hybrid DFT (HSE06) predicts that CrCdInF6 in P312 has an E_f of -2.51 eV atom⁻¹.
vdW-DF2 predicts that TiPtHg in P4/nmm (remark: doubtful: it relaxed to a cell whose proportions differ from the given one's by over 8%) has an E_f of -0.42 eV atom⁻¹.